First-principles data

Calculations on a neutral scandium-site vacancy (site 3 of 3) in Sc₂S₃ (R3̄, rhombohedral) (simulation box of 30 atoms) with DFT (r2SCAN) (remark: doubtful: the moment doesn't fit the electron count, so bands are partly filled on this k-mesh) yield a net magnetic moment of the simulation cell (spin only) of 2.751 Bohr magnetons and a maximum atom-resolved spin moment of 0.385 Bohr magnetons.

With DFT (r2SCAN), we obtain for lanthanum replacing vanadium in scheelite-type LuVO₄ (12.5% La-doped) a net magnetic moment of the simulation cell (spin only) of 2 Bohr magnetons.